Calculated properties

[r2SCAN+D3(BJ)] TiSnS2Te2 (space group P3m1), neutral Te vacancy (next to 3 Ti), 24-atom cell: mean outward shift of the defect site's first shell of neighbours = 0.181 Å, largest shift of a host atom = 0.207 Å
[GGA-PBE] Sc2AlN3 (space group Immm), neutral N vacancy (site 1 of 2), 30-atom cell: mean outward shift of the defect site's first shell of neighbours = 0.071 Å, largest shift of a host atom = 0.129 Å
[GGA-PBE] monoclinic MgZn2S3 (space group Cm), neutral zinc vacancy (site 1 of 4), calculated in a cell of 36 atoms: mean outward shift of the defect site's first shell of neighbours = 0.066 Å, largest shift of a host atom = 0.127 Å
[r²SCAN] orthorhombic LiMg14Zr (space group Amm2), neutral magnesium vacancy (site 2 of 7), calculated in a cell of 32 atoms: mean outward shift of the defect site's first shell of neighbours = -0.024 Å, largest shift of a host atom = 0.064 Å
[GGA-PBEsol] rhombohedral InGaCdO4 (space group R3m), neutral oxygen vacancy (next to 3 Ga), calculated in a cell of 28 atoms: mean outward shift of the defect site's first shell of neighbours = -0.035 Å, largest shift of a host atom = 0.135 Å
[r2SCAN+D3(BJ)] monoclinic Mo4S3Se3Te2 (space group Pm), neutral selenium vacancy (site 2 of 3), calculated in a cell of 24 atoms: mean outward shift of the defect site's first shell of neighbours = -0.055 Å, largest shift of a host atom = 0.067 Å
[r²SCAN] GaAl2As2Sb (space group P3m1), neutral Al-on-Sb antisite, 24-atom cell: mean outward shift of the defect site's first shell of neighbours = -0.041 Å, largest shift of a host atom = 0.103 Å
[PBE+D3(BJ)] In2Ga6Se5S3 (space group P3m1), neutral Se vacancy (site 5 of 5), 48-atom cell: mean outward shift of the defect site's first shell of neighbours = -0.341 Å, largest shift of a host atom = 0.343 Å